Q: What does r2SCAN + T-matrix and Boltzmann transport give for a substitutional cobalt atom (CoC) in C (Fd-3m, cubic) (defect charge +1, conc. 1E20 cm-3, temp. 300 K, relaxation-time approx., w/o free-carrier scattering) (remark: this method missed its lab check on dopants that give free carriers)?
A: The upper cutoff frequency for 50% of the cumulative phonon thermal conductivity is 9.3 THz and the MFP at the 50% point of the phonon thermal conductivity accumulation function is 260 nm.

Task: estimate the PBEsol (partly with r2SCAN force constants) + T-matrix and Boltzmann transport result for a hydrogen substitutional on carbon (HC) in 3C-SiC (F-43m, cubic) (neutral, off-center H, 1 unpaired electron, defect concentration 1×10²⁰ cm⁻³, 300 K, RTA) (remark: the same calculation in r2SCAN missed its lab check; leaves out scattering by the defect's spin or reorientation; may not be converged in the phonon mesh; from a small supercell, whose images affect the defect strongly).
Answer: upper cutoff frequency for 50% of the cumulative phonon thermal conductivity 1.9 THz and MFP at the 50% point of the phonon thermal conductivity accumulation function 2100 nm